Computed values

Formula & Symmetry & System & Functional & Remark & Surface energy per unit area [J m⁻²] & experiment \\
\hline
WSnO4 & Cmmm & (100) surface, 3.4 Å film & PBEsol & - & 1.70 & - \\
sinoite (Si2N2O) & - & (010) surface, 11.0 Å film & PBE & doubtful: it includes the strain energy of another functional's geometry & 2.01 & - \\
AuCuSb2 (10-10) & P-3m1, #164 & 11.1 Å film & LDA & doubtful: it includes the strain energy of another functional's geometry & 0.61 & - \\
HgCdSe2 (11-20) & P3m1, #156 & 6.6 Å film & SevenNet-0+D3(BJ) (machine-learned potential) & - & 0.34 & - \\
Mg3SSeTe (100) & Imm2, #44 & 10.7 Å film & PBEsol & - & 0.46 & - \\
lime (CaO) & - & (001) surface, 14.3 Å film & SevenNet-0 (machine-learned potential) & - & 0.60 & CaO (Fm-3m): mean surface energy = 1.37 J/m² (296 K, surface enthalpy from heat of dissolution of powder, heat of solution calorimetry) \\
Ti2GeSi3 (100) & C2, #5 & 4.2 Å film & PBEsol & - & 1.74 & - \\
AuCu3 (11-20) & R-3m, #166 & 6.7 Å film & EAM (force field) & - & 1.55 & - \\